Simulation summary

formula  symmetry  case  theory  remark  highest stable charge [e]  lowest stable charge [e]
cubic aluminum antimonide  F-43m, #216  vanadium on the aluminum site  r2SCAN+rVV10 with HSE06 band edges  a further charge may be stable; this method missed its lab check  0.00  -1